First-principles data

We ran r2SCAN on the (101̄1) surface of rhombohedral Sr₂RhRuO₆ (#148) (outermost layer a half-occupied layer of Rh, subsurface O, from the bulk band edges) and found that its electron affinity is 3.88 eV. When the (010) surface of beta-BiNbO₄ (outermost layer 2 O, subsurface Bi, from the bulk band edges) is calculated with r2SCAN, the electron affinity is 2.85 eV. When the (112̄0) surface of hexagonal K₆CoS₄ (#186) (outermost layer K, subsurface KS, from the bulk band edges) is calculated with HSE06, the electron affinity is 0.23 eV. We ran HSE06 on the (11-1) surface of AgInTeSe (Cc) (ending in Ag over Se, from the bulk band edges) and found that its electron affinity is 4.82 eV. When the (010) surface of orthorhombic RbPSe₆ (#29) (outermost layer Se, subsurface Se and 2 Se, from the bulk band edges) is calculated with r2SCAN+rVV10, the electron affinity is 3.69 eV. We ran r2SCAN on the (110) surface of HfZrO4 (Cmmm) (ending in O over Hf, from the bulk band edges) and found that its electron affinity is 3.74 eV. We ran HSE06 on the (10-2) surface of Hf3TiO8 (P-1) (ending in 5 O over Hf2O, from the bulk band edges) and found that its electron affinity is 2.57 eV. When the (101) surface of orthorhombic Gd₅Y₃O₁₂ (#24) (outermost layer YO₃, subsurface 2 Gd, from the bulk band edges) is calculated with r2SCAN, the electron affinity is 0.75 eV. We ran HSE06 on the (110) surface of cubic Ba₂NiRhO₆ (#225) (outermost layer 2 O, subsurface Ba₂NiRhO₂, from the bulk band edges) and found that its electron affinity is 5.32 eV. When the (100) surface of monoclinic Ba₃Er₂Cu₂PtO₁₀ (#12) (outermost layer ErO₂, subsurface O, from the bulk band edges) is calculated with HSE06 (remark: 4f levels left out), the electron affinity is 1.00 eV. When the (210) surface of cubic perovskite KMnF3 (Pm-3m) (ending in KF over MnF2, from the bulk band edges) is calculated with r2SCAN+U, the electron affinity is 0.47 eV. When the (101̄1) surface of rhombohedral Cu₃VSeS₃ (#160) (outermost layer a half-occupied layer of Cu, subsurface 2 S, from the bulk band edges) is calculated with r2SCAN, the electron affinity is 3.37 eV.